surface reaction N₂H₄(ads) → 2 NH₂(ads) on Mo(110) with CH₂CHCHCH₂ preadsorbed at a coverage of 1.8 nm⁻², periodic surface cell of 1.12 square nanometres | RPBE//rev-vdW-DF2 (remark: not checked against measurements; the layer has a lower arrangement that the search missed) | reaction energy (each species adsorbed separately): -2.87 eV
splitting of Al(CH₂CHCH₂)(C₂H₅)* into Al(CH₂CHCH₂)* and C₂H₅* on the NiAl(100) surface with aluminum as the outermost layer | optB88-vdW//rev-vdW-DF2 (remark: this method puts whole depositions too far uphill) | reaction energy (each species adsorbed separately): -0.16 eV
the reaction HCOOH* → CHOH* + O* on Ru(0001) precovered with 5.9 O per nm², 1.02 nm² cell | optB88-vdW//rev-vdW-DF2 (remark: not checked against measurements) | reaction energy (each species adsorbed separately): 0.35 eV
OH-terminated amorphous SiO₂ (4.1 OH nm⁻²), reaction O-H* + O-Al(OiPr)2* → (O)2Al(OiPr)* + iPrOH (later ligand exchange; following O-H* + Al(OiPr)3 → O-Al(OiPr)2* + iPrOH; the grafted Al is bonded to one O and one OH of the surface), computational cell spanning 1.45 nm^2 | HSE06-D3(BJ)//r2SCAN+rVV10 with a CCSD(T) cluster correction (remark: not checked against measurements; one patch of a glass that a learned potential made) | reaction energy (to the separated products): 1.68 eV | reaction energy (to the adsorbed products, before desorption): -0.21 eV | desorption energy of the gaseous product: 1.89 eV
H₂O₂* → OOH* + H* on Ir(111) with 2.5 Me-amd per nm², 1.61 nm² cell, Me-amd: N,N'-dimethylacetamidinate | RPBE//rev-vdW-DF2 (remark: not checked against measurements; an adsorbed state may be short-lived) | reaction energy (each species adsorbed separately): 0.24 eV
dissociation of adsorbed H₂O into adsorbed OH and H on the Rh(211) surface precovered with 1.7 MeCp ligands per nm², periodic surface cell of 1.78 square nanometres | rev-vdW-DF2 (remark: not checked against measurements; the layer rearranges into a lower form than its reference; the layer has a lower arrangement that the search missed) | reaction energy (each species adsorbed separately): -0.70 eV
elementary step Si₃H₈* → SiH₃SiHSiH₃* + H* on NiSi(111) (Ni/Si termination, CH₂CHCH₂ precoverage 1.7 nm⁻²), periodic surface cell of 1.16 square nanometres | rev-vdW-DF2 (remark: not checked against measurements) | reaction energy (each species adsorbed separately): -1.30 eV
splitting of CH₃NH* into CH₃* and NH* on the Ni₂Al₃(10-11) surface with aluminum as the outermost layer | rev-vdW-DF2 (remark: not checked against measurements) | reaction energy (each species adsorbed separately): -0.73 eV
reaction HfH(cyclo[CCHCHCHCH])(NH)* → HfH(cyclo[CCHCHCHCH])* + NH* on Hf/N-terminated HfN(100) | optB88-vdW//rev-vdW-DF2 (remark: this method puts whole depositions too far uphill) | reaction energy (each species adsorbed separately): 1.93 eV